DFT results

According to harmonic transition-state theory on optB88-vdW//rev-vdW-DF2, the decomposition of SiH₃Cl* into SiH₃* and Cl* over Si-terminated C54 TiSi₂(111) with CH₃ preadsorbed at 10.3 × 10¹⁴ cm⁻² (slab cell with a surface area of 1.36 nm²) (remark: the same calculation in rev-vdW-DF2 missed its lab check on clean surfaces' barriers; the surface itself rearranges; the layer rearranges into a lower form than its reference; the layer has a lower arrangement that the search missed; counts from the reactant's rearranged layer; the top may be too high, as its layer is in a higher form than the reactant's; may include a further rebuilding of the surface; the barrier may be too low, as DFT didn't follow the whole path) has a log10(kf/s⁻¹) at 200 °C of -17.7, a log10(kf/s⁻¹) at 300 °C of -12.9 and a log10(kf/s⁻¹) at 400 °C of -9.5. At the harmonic transition-state theory on optB88-vdW//rev-vdW-DF2 level, the decomposition of surface-bound RuO₄ to surface-bound RuO₃ and O on Ru(101̄5) with 14.8 coadsorbed H atoms per nm² (slab cell with a surface area of 1.35 nm²) (remark: the same calculation in rev-vdW-DF2 missed its lab check on clean surfaces' barriers; the layer rearranges into a higher form than its reference, and a lower one may exist; the layer has a lower arrangement that the search missed; may be too fast, as any rise to the separated fragments isn't counted; further bonds break past the saddle) shows a log10(kf/s⁻¹) at 200 °C of 9.2, a log10(kf/s⁻¹) at 300 °C of 9.8 and a log10(kf/s⁻¹) at 400 °C of 10.2. At the harmonic transition-state theory on RPBE//rev-vdW-DF2 level, the reaction SiH2Cl2* → SiHCl2* + H* on Si-terminated MnP-type RhSi(011) (axes b < a < c) precovered with 4.4 PF3 per nm² (slab cell with a surface area of 1.58 nm²) (remark: the reactant is unbound in this method, so this means little) shows a log10(kf/s⁻¹) at 200 °C of -4.7, a log10(kf/s⁻¹) at 300 °C of -2.0 and a log10(kf/s⁻¹) at 400 °C of -0.1. At the harmonic transition-state theory on r2SCAN+rVV10//rev-vdW-DF2 level, the elementary step SiCl₃* + * → SiCl₂* + Cl* on Rh(100) (remark: the same calculation in rev-vdW-DF2 missed its lab check on barriers) shows a log10(kf/s⁻¹) at 200 °C of 11.9, a log10(kf/s⁻¹) at 300 °C of 12.0, a log10(kf/s⁻¹) at 400 °C of 12.0 and a log10(k_rev/s⁻¹) at 300 °C, per site at unit coverages of 2.4. According to harmonic transition-state theory on optB88-vdW//rev-vdW-DF2, decomposition of adsorbed SiHCH₂CHCH₂ to adsorbed CH₂CHCH₂ and adsorbed SiH on Co/Si-terminated CoSi₂(110) (remark: the same calculation in rev-vdW-DF2 missed its lab check on barriers; the surface itself rearranges) has a log10(kf/s⁻¹) at 200 °C of 2.0, a log10(kf/s⁻¹) at 300 °C of 4.2 and a log10(kf/s⁻¹) at 400 °C of 5.8. At the harmonic transition-state theory on rev-vdW-DF2 level, the reaction Mo((CH3)3CN)(N(CH3)2)2* → Mo((CH3)3CN)(N(CH3)2)* + N(CH3)2* on Mo/N-terminated β-Mo2N(001) (remark: this method missed its lab check on barriers; the program warned about an electronic state; only an estimate, as no saddle converged) shows a log10(kf/s⁻¹) at 200 °C of 8.5, a log10(kf/s⁻¹) at 300 °C of 9.3, a log10(kf/s⁻¹) at 400 °C of 9.9 and a log10(k_rev/s⁻¹) at 300 °C, per site at unit coverages of 7.6. According to harmonic transition-state theory on r2SCAN+rVV10//rev-vdW-DF2, the reaction SiH3CH3* → CH3* + SiH3* on Si-terminated IrSi(011) (axes b < a < c) precovered with 2.5 CH2CHCH2 per nm² (slab cell with a surface area of 1.57 nm²) (remark: the same calculation in rev-vdW-DF2 missed its lab check on clean surfaces' barriers) has a log10(kf/s⁻¹) at 200 °C of -9.0, a log10(kf/s⁻¹) at 300 °C of -5.4, a log10(kf/s⁻¹) at 400 °C of -2.9 and a log10 of the probability of reaction per impinging gas molecule at 300 °C, provided the layer does not block it of -18.2. At the harmonic transition-state theory on rev-vdW-DF2 level, the reaction Al(CH3CH(CH2)CH3)Cl2* → AlCl2* + CH3CH(CH2)CH3* on Al-terminated D023-ZrAl3(110) (remark: this method missed its lab check on barriers) shows a log10(kf/s⁻¹) at 200 °C of 7.8, a log10(kf/s⁻¹) at 300 °C of 8.6, a log10(kf/s⁻¹) at 400 °C of 9.1, a log10(k_rev/s⁻¹) at 300 °C, per site at unit coverages of 10.4 and a log10 of the reaction probability per gas-surface collision at 300 °C of 0.0. At the harmonic transition-state theory on RPBE//rev-vdW-DF2 level, Si₂Cl₆* → 2 SiCl₃* on I-precovered, Si-terminated NbSi₂(101̄2) (5.2 I nm⁻²) (slab cell with a surface area of 1.53 nm²) (remark: only an estimate, as no saddle converged; may be too fast, as any rise to the separated fragments isn't counted; the reactant is unbound in this method, so this means little) shows a log10(kf/s⁻¹) at 200 °C of -13.3, a log10(kf/s⁻¹) at 300 °C of -8.9 and a log10(kf/s⁻¹) at 400 °C of -5.8. According to harmonic transition-state theory on rev-vdW-DF2, the reaction Ni(dmap)2* → Ni(CH3N(CH3)CHCH(CH3)O)(dmap)* + H* on Ni/Si-terminated NiSi(111) precovered with 3.9 CH3 per nm² (1.54 nm² cell, dmap: 1-dimethylamino-2-propoxide) (remark: this method missed its lab check on clean surfaces' barriers; a bond is so stretched that an adsorbate may be little more than its pieces; the layer rearranges into a higher form than its reference, and a lower one may exist; may be too fast, as any rise to the separated fragments isn't counted) has a log10(kf/s⁻¹) at 200 °C of -6.9, a log10(kf/s⁻¹) at 300 °C of -3.3 and a log10(kf/s⁻¹) at 400 °C of -0.8. At the harmonic transition-state theory on rev-vdW-DF2 level, Ta(CH₃OH)(CH₃O)₄(NH)* → Ta(CH₃O)₄(NH)* + CH₃OH* on the N-terminated ε-TaN(101̄1) surface (remark: this method missed its lab check on barriers; an earlier saddle may be higher; no saddle was found on the path) shows a log10(kf/s⁻¹) at 200 °C of 13.0, a log10(kf/s⁻¹) at 300 °C of 13.1, a log10(kf/s⁻¹) at 400 °C of 13.1 and a log10(k_rev/s⁻¹) at 300 °C, per site at unit coverages of 0.0. At the harmonic transition-state theory on r2SCAN+rVV10//rev-vdW-DF2 level, the reaction SiF2I2* → SiFI2* + F* on Mo/Si-terminated tetragonal MoSi2(110) (remark: the same calculation in rev-vdW-DF2 missed its lab check on barriers; the barrier may be too low, as DFT didn't follow the whole path) shows a log10(kf/s⁻¹) at 200 °C of 3.4, a log10(kf/s⁻¹) at 300 °C of 5.0, a log10(kf/s⁻¹) at 400 °C of 6.1, a log10(k_rev/s⁻¹) at 300 °C, per site at unit coverages of 2.4 and a log10 of the reaction probability per gas-surface collision at 300 °C of 0.0. At the harmonic transition-state theory on RPBE//rev-vdW-DF2 level, the surface dissociation step CH₄* + * → CH₃* + H* on Al/Ru-terminated RuAl(110) (remark: the reactant is unbound in this method, so this means little) shows a log10(kf/s⁻¹) at 200 °C of 4.9, a log10(kf/s⁻¹) at 300 °C of 6.1 and a log10(kf/s⁻¹) at 400 °C of 7.0. At the harmonic transition-state theory on r2SCAN+rVV10//rev-vdW-DF2 level, Ni(CH₂CHCH₂)₂(ads) → Ni(CH₂CHCH₂)(CH₂CCH₂)(ads) + H(ads) on Si-terminated NiSi₂(111) at an H precoverage of 7.8 nm⁻² (slab cell with a surface area of 1.15 nm²) (remark: the same calculation in rev-vdW-DF2 missed its lab check on clean surfaces' barriers; the layer rearranges into a higher form than its reference, and a lower one may exist; the barrier may be too low, as DFT didn't follow the whole path; may be too fast, as any rise to the separated fragments isn't counted) shows a log10(kf/s⁻¹) at 200 °C of -1.1, a log10(kf/s⁻¹) at 300 °C of 1.5, a log10(kf/s⁻¹) at 400 °C of 3.3 and a log10 of the probability of reaction per impinging gas molecule at 300 °C, provided the layer does not block it of -4.0. At the harmonic transition-state theory on RPBE//rev-vdW-DF2 level, the reaction Zr(CH3)2Cp2* + H* → Zr(CH3)Cp2* + CH4* on Si-terminated ZrSi2(021) (axes c < a < b) shows a log10(kf/s⁻¹) at 200 °C, per site at unit coverages of -4.3, a log10(kf/s⁻¹) at 300 °C, per site at unit coverages of -1.3, a log10(kf/s⁻¹) at 400 °C, per site at unit coverages of 0.8 and a log10(k_rev/s⁻¹) at 300 °C, per site at unit coverages of -4.6. At the harmonic transition-state theory on optB88-vdW//rev-vdW-DF2 level, the reaction MoO2(acac)2* + O* → MoO2(acac)* + CH3C(O)2CHC(CH3)O* on Mo(110) precovered with 4.6 O per nm² (1.75 nm² cell, acac: acetylacetonate) (remark: the same calculation in rev-vdW-DF2 missed its lab check on clean surfaces' barriers; the barrier may be too high, as the path starts above the reactants' lowest state; the path may rise further; only an estimate, as no saddle converged; may be too fast, as any rise to the separated fragments isn't counted) shows a log10(kf/s⁻¹) at 200 °C, per site at unit coverages of -17.0, a log10(kf/s⁻¹) at 300 °C, per site at unit coverages of -11.7 and a log10(kf/s⁻¹) at 400 °C, per site at unit coverages of -7.9.